Simulation summary

triclinic ScGeTe4 in P-1, temperature: 300; Boltzmann equation in r²SCAN+D4; average lattice thermal conductivity at 300 K from the Boltzmann transport equation with r2SCAN: 0.93 W/mK; minimum over directions of the lattice thermal conductivity (LTC) at 300 K using r²SCAN with a dispersion correction: 0.467 W/mK; κph anisotropy ratio (max/min, 300 K, r2SCAN-BTE): 3.01; mean relative phonon linewidth at 300 K (dispersion-corrected r2SCAN): 2.4 %; fraction of the phonon thermal conductivity carried by interband tunneling at 300 K (r2SCAN BTE): 8.28 %
tetragonal CuHg2AlTe4 in I-4, temperature: 300; Boltzmann equation in r²SCAN+rVV10; average lattice thermal conductivity at 300 K from the Boltzmann transport equation with r2SCAN: 1.14 W/mK; smallest principal value of the lattice thermal conductivity tensor at 300 K from the Boltzmann transport equation with r²SCAN: 1.10 W/mK; κph anisotropy ratio (max/min, 300 K, r2SCAN-BTE): 1.09; average frequency-normalised phonon linewidth at 300 K (Boltzmann transport, r2SCAN): 4.27 %; fraction of the phonon thermal conductivity carried by interband tunneling at 300 K (r2SCAN BTE): 6.07 %
tetragonal ZnIn2GeN4 in I-42m; Boltzmann equation in r²SCAN; average lattice thermal conductivity at 300 K from the Boltzmann transport equation with r2SCAN: 38.95 W/mK; smallest principal value of the lattice thermal conductivity tensor at 300 K from the Boltzmann transport equation with r²SCAN: 38.94 W/mK; κph anisotropy ratio (max/min, 300 K, r2SCAN-BTE): 1.00; average frequency-normalised phonon linewidth at 300 K (Boltzmann transport, r2SCAN): 0.76 %; fraction of the phonon thermal conductivity carried by interband tunneling at 300 K (r2SCAN BTE): 0.37 %
Ga2GeO5 in P-1, temperature: 300; Boltzmann equation in r²SCAN; average lattice thermal conductivity at 300 K from the Boltzmann transport equation with r2SCAN: 9.63 W/mK; κ_lat along the lowest-conductivity axis (T = 300 K, r²SCAN): 7.92 W/mK; r2SCAN anisotropy ratio (max/min) of the lattice thermal conductivity κL at 300 K: 1.45; mean fractional phonon linewidth ⟨Γ/ω⟩ at T = 300 K from r²SCAN: 1.7 %; fraction of the phonon thermal conductivity carried by interband tunneling at 300 K (r2SCAN BTE): 6.38 %
trigonal Cr2UO6 in P-31m, temperature: 300, grain: 20; Boltzmann equation in r²SCAN (remark: without scattering by spins); average lattice thermal conductivity at 300 K from the Boltzmann transport equation with r2SCAN: 23.49 W/mK; smallest principal value of the lattice thermal conductivity tensor at 300 K from the Boltzmann transport equation with r²SCAN: 22.93 W/mK; κph anisotropy ratio (max/min, 300 K, r2SCAN-BTE): 1.07; κl,avg at T = 300 K and grain size d = 20 nm from r²SCAN Boltzmann transport calculations: 6.65 W/mK
trigonal GaSiO3 in P-31m, temperature: 300, grain: 50; Boltzmann equation in r²SCAN; average lattice thermal conductivity at 300 K from the Boltzmann transport equation with r2SCAN: 42.87 W/mK; smallest principal value of the lattice thermal conductivity tensor at 300 K from the Boltzmann transport equation with r²SCAN: 29.66 W/mK; κph anisotropy ratio (max/min, 300 K, r2SCAN-BTE): 1.67; average frequency-normalised phonon linewidth at 300 K (Boltzmann transport, r2SCAN): 0.72 %; fraction of the phonon thermal conductivity carried by interband tunneling at 300 K (r2SCAN BTE): 1.02 %; κl,avg at T = 300 K and grain size d = 50 nm from r²SCAN Boltzmann transport calculations: 10.38 W/mK
Sc4SeS5 in C2/m; Boltzmann equation in r²SCAN; average lattice thermal conductivity at 300 K from the Boltzmann transport equation with r2SCAN: 5.20 W/mK; smallest principal value of the lattice thermal conductivity tensor at 300 K from the Boltzmann transport equation with r²SCAN: 2.67 W/mK; κph anisotropy ratio (max/min, 300 K, r2SCAN-BTE): 3.09; average frequency-normalised phonon linewidth at 300 K (Boltzmann transport, r2SCAN): 1.41 %; fraction of the phonon thermal conductivity carried by interband tunneling at 300 K (r2SCAN BTE): 3.93 %
monoclinic Mg2SnGeN4 in Pc, temperature: 300; Boltzmann equation in r²SCAN; average lattice thermal conductivity at 300 K from the Boltzmann transport equation with r2SCAN: 44.55 W/mK; κ_lat along the lowest-conductivity axis (T = 300 K, r²SCAN): 42.55 W/mK; r2SCAN anisotropy ratio (max/min) of the lattice thermal conductivity κL at 300 K: 1.1; mean fractional phonon linewidth ⟨Γ/ω⟩ at T = 300 K from r²SCAN: 0.4 %; fraction of the phonon thermal conductivity carried by interband tunneling at 300 K (r2SCAN BTE): 0.00 %
double perovskite Y2NiMnO6, temperature: 300; Boltzmann equation in r²SCAN (remark: without scattering by spins); average lattice thermal conductivity at 300 K from the Boltzmann transport equation with r2SCAN: 7.49 W/mK; smallest principal value of the lattice thermal conductivity tensor at 300 K from the Boltzmann transport equation with r²SCAN: 7.06 W/mK; κph anisotropy ratio (max/min, 300 K, r2SCAN-BTE): 1.15
orthorhombic Sr2SnO4 in Pbam, temperature: 300; Boltzmann equation in r²SCAN; average lattice thermal conductivity at 300 K from the Boltzmann transport equation with r2SCAN: 9.02 W/mK; κ_lat along the lowest-conductivity axis (T = 300 K, r²SCAN): 6.86 W/mK; κph anisotropy ratio (max/min, 300 K, r2SCAN-BTE): 1.74; average frequency-normalised phonon linewidth at 300 K (Boltzmann transport, r2SCAN): 2.06 %; fraction of the phonon thermal conductivity carried by interband tunneling at 300 K (r2SCAN BTE): 3.34 %
tetragonal CuZn2AlTe4 in I-4, temperature: 300; Boltzmann equation in r²SCAN+rVV10; average lattice thermal conductivity at 300 K from the Boltzmann transport equation with r2SCAN: 12.55 W/mK; smallest principal value of the lattice thermal conductivity tensor at 300 K from the Boltzmann transport equation with r²SCAN: 12.28 W/mK; κph anisotropy ratio (max/min, 300 K, r2SCAN-BTE): 1.03; mean relative phonon linewidth at 300 K (dispersion-corrected r2SCAN): 0.9 %
LaOBr in P4/nmm, temperature: 300; Boltzmann equation in r²SCAN+rVV10; average lattice thermal conductivity at 300 K from the Boltzmann transport equation with r2SCAN: 5.71 W/mK; smallest principal value of the lattice thermal conductivity tensor at 300 K from the Boltzmann transport equation with r²SCAN: 2.23 W/mK; κph anisotropy ratio (max/min, 300 K, r2SCAN-BTE): 3.34; average frequency-normalised phonon linewidth at 300 K (Boltzmann transport, r2SCAN): 1.60 %; fraction of the phonon thermal conductivity carried by interband tunneling at 300 K (r2SCAN BTE): 2.20 %